According to rev-vdW-DF2, Ni(EtCp)2 adsorbed on Al-terminated Ni2Al3(10-11) (remark: this method missed its lab check) has a surface binding energy of the adsorbate, Eb (negative if bound) of -2.09 eV and an energy of formation from Ni(s), CH4(g) and H2(g) of 13.03 eV.
At the r2SCAN level, diffusion of the pair of substitutional Ru and a vacancy on Cu sites along the (211) twin boundary in θ-CuAl2 (remark: not checked against measurements; a path might leave an antisite behind; may depend on the cell's width; a lower path may exist) shows a migration barrier along [01-1] of 1.85 eV, an in-plane diffusion barrier normal to [01-1] of 1.85 eV, an excess migration barrier over bulk for the easiest direction of -0.03 eV and a migration barrier in the easiest direction minus the bulk's, plus the segregation energy of -0.76 eV.
According to r2SCAN ΔSCF on r2SCAN+rVV10 geometries, a Ta atom (bonded to 5 Cl, and to 3 Co of the surface) of intact adsorbed TaCl5 on bare Co(0001) (coverage 1.19 per nm²) (remark: its lab check passed, but had no case like this; its calibration, in a metal, may not carry over; about the mean of a spin-split line; less sure for a transition metal in a compound) has a Ta 4f7/2 binding energy (referenced to the Fermi level, calibrated to one measured line) of 24.01 eV.
At the ωB97M-V//r2SCAN+rVV10 level, CO on α-quartz SiO2(0001) with a surface F density of 9.7 nm⁻² (adsorbed without dissociation, 0.70/nm²) (remark: not checked against measurements) shows an adsorption energy, negative when adsorption is favourable of -0.14 eV.